Simulation summary

compound	space group	case	theory	remark	result	measured
GaY2	No. 139	-	DFT-LDA	-	V/N 24.5 Å^3/atom	-
CaHg2	C2/m	-	optB88-vdW	-	DOS near E_F (about ±0.4 eV) 0.475 states/eV per atom	-
zinc silicon nitride	No. 160	-	DFT-LDA	-	m_e* 0.25 m_0	-
MgCuAgSiTe4	No. 82	-	HSE06 hybrid DFT	-	formation energy from the elements -0.40 eV/atom	-
NiTiBaAs2	No. 119	-	DFT (PBEsol)	-	incompressibility 70 GPa	-
TiFeNiAl	F-43m	-	DFT-LDA	-	DOS near E_F (about ±0.2 eV) 0.850 states/eV per atom; ⟨v_F⟩ 2.682 10⁵ m/s; highest spin magnetic moment among all atomic sites 0.000 μB	-
Zn2Zr7HfMg2	No. 107	-	r2SCAN+SOC	-	DOS near E_F (about ±0.4 eV) 0.802 states/eV per atom	-
Sc3HfZr2Ni6	C2/m	+1% biaxial strain in the (001) plane	HISS	-	V/N 16.1 Å^3/atom	-
In3NAs2	No. 156	+2% biaxial strain in the (10-10) plane	r2SCAN meta-GGA	-	V/N 24.4 Å^3/atom	-
ditantalum silicide	No. 164	-3% biaxial strain in the (10-10) plane	r2SCAN+rVV10	-	DOS near E_F (about ±0.2 eV) 0.360 states/eV per atom; ⟨v_F⟩ 5.424 10⁵ m/s; E_strained − E_unstrained 16.19 meV per atom; avg. in-plane stress (+ = tension) -5.462 GPa	-
lutetium orthoniobate	No. 36	-	r2SCAN meta-GGA	-	theoretical bandgap 3.35 eV	-
WTi2VC4	R3m	-	optB88-vdW	doubtful: it includes the strain energy of another functional's geometry	formation energy from the elements -0.61 eV/atom	-
Pb2GeSiSe8	No. 12	-	optB86b-vdW	-	DOS near E_F (about ±0.4 eV) 0.323 states/eV per atom	-
Mo2NbIr	P42/mmc	-	DFT (PBEsol)	-	V/N 15.6 Å^3/atom	-
zircon-type yttrium vanadate	-	-3% biaxial strain in the (001) plane	DD-r2SCANH	-	theoretical bandgap 5.48 eV	unstrained YVO4 (I41/amd): band gap = 3.7 eV (phosphor host, Eu activated)
hexagonal gallium monosulfide	-	-2.25% uniaxial strain along [0001], other dimensions held	r2SCAN50	-	theoretical E_g (direct) 5.127 eV	unstrained GaS (hexagonal, P63/mmc): smallest direct gap = 3.05 eV